We ran scalar-relativistic LDA on a neutral Ne atom interacting with a neutral Ga atom in vacuum (energies in the center-of-mass system, collision at zero impact parameter, lowest state found) (remark: not checked against measurements) and found that its distance of closest approach at 1 eV is 1.858 Å, its distance of closest approach at 3 eV is 1.595 Å, its distance of closest approach at 10 eV is 1.319 Å, its distance of closest approach at 30 eV is 1.090 Å, its distance of closest approach at 100 eV is 0.854 Å and its distance of closest approach at 300 eV is 0.631 Å. We ran scalar-relativistic LDA on an isolated pair of neutral K and Tl atoms (lowest electronic state found, head-on collision, by centre-of-mass energy) (remark: not checked against measurements) and found that its distance of closest approach at 300 eV is 0.876 Å, its distance of closest approach at 1000 eV is 0.635 Å and its distance of closest approach at 3000 eV is 0.4459 Å. When a neutral O atom interacting with a neutral Re atom in vacuum (energies in the center-of-mass system, collision at zero impact parameter, lowest state found) is calculated with scalar-relativistic MP2 (remark: not checked against measurements), the distance of closest approach at 300 eV is 0.676 Å, the distance of closest approach at 1000 eV is 0.4795 Å and the distance of closest approach at 3000 eV is 0.3263 Å. We ran scalar-relativistic CCSD(T) on a neutral Cr atom interacting with a neutral Mn atom in vacuum (energies in the center-of-mass system, collision at zero impact parameter, lowest state found) (remark: not checked against measurements) and found that its distance of closest approach at 1 eV is 1.832 Å, its distance of closest approach at 30 eV is 1.090 Å, its distance of closest approach at 100 eV is 0.878 Å, its distance of closest approach at 300 eV is 0.688 Å, its distance of closest approach at 1000 eV is 0.509 Å and its distance of closest approach at 3000 eV is 0.3457 Å. We ran scalar-relativistic r2SCAN on a system of two uncharged Zr atoms in free space (energies in the center-of-mass system, collision at zero impact parameter, lowest state found) (remark: not checked against measurements; r2SCAN's free Zr atom has a configuration that isn't the lowest in CCSD(T)) and found that its distance of closest approach at 1 eV is 1.796 Å, its distance of closest approach at 3 eV is 1.725 Å, its distance of closest approach at 10 eV is 1.585 Å, its distance of closest approach at 30 eV is 1.398 Å, its distance of closest approach at 100 eV is 1.147 Å and its distance of closest approach at 300 eV is 0.907 Å. When a neutral Ru atom interacting with a neutral La atom in vacuum (energies in the center-of-mass system, collision at zero impact parameter, lowest state found) is calculated with scalar-relativistic r2SCAN (remark: not checked against measurements; r2SCAN's free La atom has a configuration that isn't the lowest in CCSD(T)), the distance of closest approach at 1 eV is 1.673 Å, the distance of closest approach at 3 eV is 1.636 Å, the distance of closest approach at 10 eV is 1.542 Å, the distance of closest approach at 30 eV is 1.395 Å and the distance of closest approach at 100 eV is 1.181 Å. We ran scalar-relativistic CCSD(T) on a neutral Fe atom interacting with a neutral Sr atom in vacuum (energies in the center-of-mass system, collision at zero impact parameter, lowest state found) (remark: not checked against measurements; less sure, as one determinant describes the pair poorly) and found that its distance of closest approach at 3 eV is 1.863 Å, its distance of closest approach at 10 eV is 1.517 Å and its distance of closest approach at 1000 eV is 0.583 Å. We ran scalar-relativistic PBE0 on a neutral Rh atom interacting with a neutral Lu atom in vacuum (energies in the center-of-mass system, collision at zero impact parameter, lowest state found) (remark: not checked against measurements) and found that its distance of closest approach at 1 eV is 1.690 Å, its distance of closest approach at 3 eV is 1.642 Å, its distance of closest approach at 10 eV is 1.529 Å, its distance of closest approach at 30 eV is 1.366 Å, its distance of closest approach at 100 eV is 1.143 Å and its distance of closest approach at 300 eV is 0.931 Å. When a neutral Sc atom interacting with a neutral Lu atom in vacuum (energies in the center-of-mass system, collision at zero impact parameter, lowest state found) is calculated with scalar-relativistic MP2 (remark: not checked against measurements; far from CCSD(T), as second order isn't enough), the distance of closest approach at 10 eV is 1.581 Å and the distance of closest approach at 30 eV is 1.329 Å. When an isolated pair of neutral Al and Re atoms (lowest electronic state found, head-on collision, by centre-of-mass energy) is calculated with scalar-relativistic ωB97M-V (remark: not checked against measurements), the distance of closest approach at 300 eV is 0.786 Å, the distance of closest approach at 1000 eV is 0.555 Å and the distance of closest approach at 3000 eV is 0.3859 Å. We ran scalar-relativistic r2SCAN on a neutral Cl atom interacting with a neutral Re atom in vacuum (energies in the center-of-mass system, collision at zero impact parameter, lowest state found) (remark: not checked against measurements; lacks spin-orbit coupling, which matters here) and found that its distance of closest approach at 1 eV is 1.719 Å, its distance of closest approach at 3 eV is 1.657 Å, its distance of closest approach at 10 eV is 1.518 Å, its distance of closest approach at 30 eV is 1.316 Å and its distance of closest approach at 100 eV is 1.059 Å. When a neutral Br atom interacting with a neutral Sn atom in vacuum (energies in the center-of-mass system, collision at zero impact parameter, lowest state found) is calculated with scalar-relativistic Hartree-Fock (remark: not checked against measurements), the distance of closest approach at 1 eV is 1.995 Å, the distance of closest approach at 3 eV is 1.901 Å, the distance of closest approach at 10 eV is 1.714 Å, the distance of closest approach at 30 eV is 1.474 Å, the distance of closest approach at 100 eV is 1.173 Å and the distance of closest approach at 300 eV is 0.920 Å. We ran scalar-relativistic Hartree-Fock on a neutral Cl atom interacting with a neutral Br atom in vacuum (energies in the center-of-mass system, collision at zero impact parameter, lowest state found) (remark: not checked against measurements) and found that its distance of closest approach at 1 eV is 1.806 Å, its distance of closest approach at 3 eV is 1.697 Å, its distance of closest approach at 10 eV is 1.517 Å, its distance of closest approach at 30 eV is 1.304 Å, its distance of closest approach at 100 eV is 1.036 Å and its distance of closest approach at 300 eV is 0.766 Å. When a neutral Ti atom interacting with a neutral In atom in vacuum (energies in the center-of-mass system, collision at zero impact parameter, lowest state found) is calculated with scalar-relativistic Hartree-Fock (remark: not checked against measurements), the distance of closest approach at 1 eV is 2.349 Å, the distance of closest approach at 3 eV is 2.086 Å, the distance of closest approach at 10 eV is 1.759 Å, the distance of closest approach at 30 eV is 1.443 Å, the distance of closest approach at 100 eV is 1.112 Å and the distance of closest approach at 300 eV is 0.840 Å. We ran scalar-relativistic Hartree-Fock on a neutral La atom interacting with a neutral Ir atom in vacuum (energies in the center-of-mass system, collision at zero impact parameter, lowest state found) (remark: not checked against measurements; lacks spin-orbit coupling, which matters here) and found that its distance of closest approach at 1 eV is 1.887 Å, its distance of closest approach at 3 eV is 1.822 Å, its distance of closest approach at 10 eV is 1.678 Å, its distance of closest approach at 30 eV is 1.489 Å, its distance of closest approach at 100 eV is 1.249 Å and its distance of closest approach at 300 eV is 1.021 Å. We ran scalar-relativistic LDA on a neutral Si atom interacting with a neutral Co atom in vacuum (energies in the center-of-mass system, collision at zero impact parameter, lowest state found) (remark: not checked against measurements) and found that its distance of closest approach at 1 eV is 1.472 Å, its distance of closest approach at 3 eV is 1.411 Å, its distance of closest approach at 10 eV is 1.274 Å, its distance of closest approach at 30 eV is 1.089 Å, its distance of closest approach at 100 eV is 0.870 Å and its distance of closest approach at 300 eV is 0.668 Å.